Computed values

Crystal, Space group, System, Method, Remark, Minimum Ga-Sb bond length in the Sb core [Å], Largest Ga–Sb bond distance at the Sb core [Å], Minimum Sb-Sb bond length at the Sb core [Å], Length of the most extended antimony–antimony bond at the antimony core [Å]
gallium antimonide (GaSb), F-43m, "Frank partial at the edge of an interstitial-type faulted loop, partial with b = 1/3⟨111⟩ bounding a (111) stacking fault, ξ ∥ ⟨110⟩, lowest-energy core of those found, dipole supercell with cores 22 Å apart", r2SCAN meta-GGA, "not checked against measurements; the cell has little or no gap, so it may not be converged", 2.56, 3.18, 2.90, 2.99